Calculated properties

InP, diffusion of interstitial Cu, q = +1 / CCSD(T) embedded in RPA+ / E_mig for diffusion in three dimensions: 0.74 eV
ZrN (space group Fm-3m), diffusion of interstitial F, rock-salt / DFT (r2SCAN) / barrier to long-range migration in three dimensions: 1.77 eV